| Compound | Case | Functional | Remark | Result |
|---|---|---|---|---|
| WF6 adsorbed on bare α-quartz SiO2(0001) with siloxane-bridge termination | coverage 0.70 × 10¹⁴ cm⁻², molecular state | RPBE-D3//r2SCAN+rVV10 | not checked against measurements | adsorption energy (negative if bound) -0.28 eV |
| gas-phase dissociative ionization e⁻ + BMe2(NSi2H6) → BMe2⁺ + NSi2H6 + 2 e⁻ | - | ωB97M-V//ωB97X-D3(BJ) | not checked against measurements | 0 K thermochemical limit for the reaction 11.68 eV |